First-principles data

When trigonal AlIn₅P₃As₃ (space group P3m1, trigonal) (strained +1.8% in shear between [112̄0] and [11̄00]) is calculated with HSE06@PBE, the calculated electronic band gap is 0.98 eV. We ran HSE06@PBE on chalcopyrite silver aluminum telluride (+1.6% (001) biaxial strain, out-of-plane dimension fixed) and found that its calculated electronic band gap is 1.73 eV. Experimentally, unstrained AgAlTe2 (chalcopyrite, I-42d) has a band gap of 2.27 eV (300 K).